DFT results

compound	system	theory	remark	result
bond cleavage in MoO2(NH3)Cl2* yielding MoO2(NH3)Cl* and Cl* on the Mo/N-terminated (001) facet of β-phase Mo2N	-	harmonic transition-state theory on optB88-vdW//rev-vdW-DF2	the same calculation in rev-vdW-DF2 missed its lab check on barriers	log10 kf(200 °C) in s⁻¹ 9.5; log10 kf(300 °C) in s⁻¹ 10.1; log10 kf(400 °C) in s⁻¹ 10.6; log10 of the reverse rate constant in s⁻¹ at 300 °C, per site at unit coverages 11.4
cleavage reaction C2H6(a) → 2 CH3(a) at the Ru/Si-terminated RuSi(110) surface (structure type CsCl)	-	harmonic transition-state theory on optB88-vdW//rev-vdW-DF2	the same calculation in rev-vdW-DF2 missed its lab check on barriers	log10 kf(200 °C) in s⁻¹ -16.2; log10 kf(300 °C) in s⁻¹ -11.5; log10 kf(400 °C) in s⁻¹ -8.1; log10 of the reverse rate constant in s⁻¹ at 300 °C, per site at unit coverages -5.0; log10 of the reactive sticking coefficient at 300 °C -23.2
*SiHF3 → *SiHF2 + *F over Ir(111)	-	harmonic transition-state theory on r2SCAN+rVV10//rev-vdW-DF2	the same calculation in rev-vdW-DF2 missed its lab check on barriers; it probably has a faster way to split	log10 kf(200 °C) in s⁻¹ 2.1; log10 kf(300 °C) in s⁻¹ 3.8; log10 kf(400 °C) in s⁻¹ 4.9; log10 of the reverse rate constant in s⁻¹ at 300 °C, per site at unit coverages 8.9; log10 of the reactive sticking coefficient at 300 °C -8.7
the reaction NH3* → NH2* + H* on Al/Co-terminated CoAl(110)	-	harmonic transition-state theory on r2SCAN+rVV10//rev-vdW-DF2	the same calculation in rev-vdW-DF2 missed its lab check on barriers; the slab's lower magnetic state isn't used	log10 kf(200 °C) in s⁻¹ 3.7; log10 kf(300 °C) in s⁻¹ 5.2; log10 kf(400 °C) in s⁻¹ 6.3; log10 of the reverse rate constant in s⁻¹ at 300 °C, per site at unit coverages 0.6; log10 of the reactive sticking coefficient at 300 °C -1.3
reaction C2H6* → 2 CH3* on Si-terminated ZrSi2(021) (axes c < a < b)	-	harmonic transition-state theory on r2SCAN+rVV10//rev-vdW-DF2	the same calculation in rev-vdW-DF2 missed its lab check on barriers	log10 kf(200 °C) in s⁻¹ -8.6; log10 kf(300 °C) in s⁻¹ -4.9; log10 kf(400 °C) in s⁻¹ -2.3; log10 of the reverse rate constant in s⁻¹ at 300 °C, per site at unit coverages -16.7; log10 of the reactive sticking coefficient at 300 °C -17.1
Al(CH2CHCH2)* → Al* + CH2CHCH2* on the Al/Rh-terminated RhAl(110) surface	-	harmonic transition-state theory on RPBE//rev-vdW-DF2	-	log10 kf(200 °C) in s⁻¹ -0.8; log10 kf(300 °C) in s⁻¹ 1.3; log10 kf(400 °C) in s⁻¹ 2.7; log10 of the reverse rate constant in s⁻¹ at 300 °C, per site at unit coverages 6.3
surface reaction TaCl5(ads) + H(ads) → TaCl4(ads) + HCl(ads) on N-terminated ε-TaN(10-11)	-	harmonic transition-state theory on r2SCAN+rVV10//rev-vdW-DF2	the same calculation in rev-vdW-DF2 missed its lab check on barriers; a much lower path may exist; probably too high; only an estimate, as no saddle converged; a reactant or product has no intact minimum	log10 of the forward reaction rate per site in s⁻¹ at unit coverages and 200 °C -11.0; log10 of the forward reaction rate per site in s⁻¹ at unit coverages and 300 °C -6.6; log10 of the forward reaction rate per site in s⁻¹ at unit coverages and 400 °C -3.4
the reaction Ti(CH3NCH2)(N(CH3)2)2(Cp)* → Ti(N(CH3)2)2(Cp)* + CH3NCH2* on Al-terminated Al3Ti(110)	-	harmonic transition-state theory on rev-vdW-DF2	this method missed its lab check on barriers	log10 kf(200 °C) in s⁻¹ 6.6; log10 kf(300 °C) in s⁻¹ 7.6; log10 kf(400 °C) in s⁻¹ 8.3; log10 of the reverse rate constant in s⁻¹ at 300 °C, per site at unit coverages -1.6
the reaction SiBrCl3* → SiCl3* + Br* on Si-terminated Mo5Si3(110)	-	harmonic transition-state theory on rev-vdW-DF2	this method missed its lab check on barriers; DFT didn't follow the whole path	log10 kf(200 °C) in s⁻¹ 9.1; log10 kf(300 °C) in s⁻¹ 9.7; log10 kf(400 °C) in s⁻¹ 10.2; log10 of the reverse rate constant in s⁻¹ at 300 °C, per site at unit coverages -5.8; log10 of the reactive sticking coefficient at 300 °C -3.4
reaction Mo(N(CH3)2)4* → Mo(N(CH3)2)3* + N(CH3)2* on Mo(110) precovered with 4.6 O per nm²	1.75 nm² cell	harmonic transition-state theory on RPBE//rev-vdW-DF2	the barrier may be too high, as the path starts above the reactants' lowest state; the saddle has no imaginary mode on a rigid slab; may be too fast, as any rise to the separated fragments isn't counted	log10 kf(200 °C) in s⁻¹ 7.7; log10 kf(300 °C) in s⁻¹ 8.6; log10 kf(400 °C) in s⁻¹ 9.1; decadic logarithm of the reactive sticking coefficient at 300 °C in the absence of blocking by the layer -13.9
surface reaction CCHCHCHCO_ads → CHCHCHC_ads + CO_ads over Rh(111)	-	harmonic transition-state theory on r2SCAN+rVV10//rev-vdW-DF2	the same calculation in rev-vdW-DF2 missed its lab check on barriers; the slab's lower magnetic state isn't used	log10 kf(200 °C) in s⁻¹ 6.0; log10 kf(300 °C) in s⁻¹ 7.3; log10 kf(400 °C) in s⁻¹ 8.3; log10 of the reverse rate constant in s⁻¹ at 300 °C, per site at unit coverages -0.3
*CCOH → *CCO + *H over Ru(10-15)	-	harmonic transition-state theory on rev-vdW-DF2	this method missed its lab check on barriers	log10 kf(200 °C) in s⁻¹ 2.9; log10 kf(300 °C) in s⁻¹ 4.6; log10 kf(400 °C) in s⁻¹ 5.9; log10 of the reverse rate constant in s⁻¹ at 300 °C, per site at unit coverages 0.5